Simulation summary

Ni5Al3 in Cmmm, orthorhombic, r2SCAN-optimized geometry with lattice parameters c < a < b; LAK + Boltzmann transport with a constant mean free path (remark: the same calculation in r2SCAN missed its lab check); 295 K ordinary Hall coeff. (low field, B along a, − for electrons, + for holes): -2.99 ×10⁻¹⁰ m³/C; ordinary Hall coefficient for B ∥ b and ω_cτ ≪ 1 at 295 K (R_H < 0 for electrons): -3.72 ×10⁻¹⁰ m³/C; ordinary weak-field Hall coefficient at 295 K with the field along the c axis (negative for electron-like carriers): -2.18 ×10⁻¹⁰ m³/C; orientation-averaged normal Hall coefficient at 295 K (low field, negative for n-type conduction): -2.96 ×10⁻¹⁰ m³/C